crystal, symmetry, system, method, result
Ga2InB2Sb5, R3m, -, MACE-MPA-0 (machine-learned potential), shear modulus (VRH average) 22.41 GPa; modulus of elasticity (Hill average) 59.07 GPa; elastic constant C11 76.80 GPa; elastic constant C12 32.40 GPa; elastic constant C13 41.15 GPa; elastic constant C33 116.8 GPa
PdPt3Sr2Si4, P-4m2, "neutral Si vacancy (V_Si) (site 1 of 3), 30 atoms per supercell", HISS, density of states within about 0.4 eV of the Fermi energy 0.406 states/eV per atom
PdTa2Se6, C2/m, "neutral Ta vacancy (V_Ta), 27 atoms per supercell", r2SCAN+SOC, density of states within about 0.4 eV of the Fermi energy 0.235 states/eV per atom
AlInAsSb, R3m, -, r²SCAN, lattice parameter a 4.335 angstrom; length of lattice vector c 42.66 angstrom